{"formula": "N vacancy near the interface of Al0.5Ga0.5N strained in-plane to the GaN(0001) lattice", "case": "1.0 Å into the Al0.5Ga0.5N from interface 1, the Ga face, (0001), of GaN against Al0.5Ga0.5N, at a site bonded to 1 Al + 3 Ga", "xc": "HSE06", "remark": "one site in one model; this method missed its lab check", "Et − Ev (+1/0), Al0.5Ga0.5N [eV]": 3.49, "EC − Et (+1/0, Al0.5Ga0.5N) [eV]": 0.66}